We ran DD-r2SCANH on La2YCuO6 [P2/m] and found that its theoretical E_g is 2.68 eV.
When Ta2WSi6 [C222] is calculated with PBEsol+SOC, the theoretical E_g is 0.00 eV.
We ran HSE12s on Mg4Pt3AuGa2 [C2] (+3% biaxial strain in the (001) plane) and found that its theoretical E_g is 0.00 eV.
We ran DFT (r2SCAN) on SrCa₃Pt₆Cu₂ [R3m, no. 160] and found that its theoretical E_g is 0.00 eV.